1. NH2NH adsorbed on Mo(110) precovered with 6.2 I per nm², 1.12 nm² cell: rev-vdW-DF2 smallest bond length between N of the adsorbate and Mo of the surface 2.11 angstrom, internal N-H bond length of the adsorbate 1.03 angstrom, N–N bond distance in the adsorbate 1.44 angstrom